Simulation summary

At the DFT (r2SCAN) level, AlRuNiMn [F-43m] shows a C11 of 291 GPa, a C12 of 143 GPa and a C44 of 133 GPa.